Computed values

With PET-OMAD-S (machine-learned potential), we obtain for TaNb2Pd6Al3 (Cmmm) an enthalpy of formation of -0.62 eV atom⁻¹. With PBEsol+D3(BJ), we obtain for Ga₂In₅Sb₇ (I4̄m2) (remark: doubtful: it includes the strain energy of another functional's geometry) an enthalpy of formation of 0.00 eV atom⁻¹. Calculations on Ga₂Cu₄PtNi₅ (C2/m) with r²SCAN yield an enthalpy of formation of -0.17 eV atom⁻¹. Calculations on L10 MnNi (P4/mmm) with r²SCAN yield an enthalpy of formation of -0.31 eV atom⁻¹. With LDA, we obtain for Ba4Se2STe (Pmmm) an enthalpy of formation of -2.04 eV atom⁻¹. Calculations on BiAlZnS (R3m) with r²SCAN yield an enthalpy of formation of -0.38 eV atom⁻¹. With LDA, we obtain for TiSiO4 (P2/c) (remark: doubtful: it includes the strain energy of another functional's geometry) an enthalpy of formation of -3.25 eV atom⁻¹. Calculations on VScO₄ (P2/c) with LDA yield an enthalpy of formation of -3.32 eV atom⁻¹. With PBEsol, we obtain for Ni₄AgZr (F4̄3m) an enthalpy of formation of -0.37 eV atom⁻¹. With AM05, we obtain for ordered In₀.₇₅Ga₀.₂₅As₀.₇₅Sb₀.₂₅ (Pm) an enthalpy of formation of -0.17 eV atom⁻¹. With mBEEF, we obtain for ordered Ba₃Mo₀.₅W₀.₅O₆ (R3̄) an enthalpy of formation of -2.87 eV atom⁻¹. Calculations on SnIn₄O₈ (C2/m) with r²SCAN yield an enthalpy of formation of -1.76 eV atom⁻¹.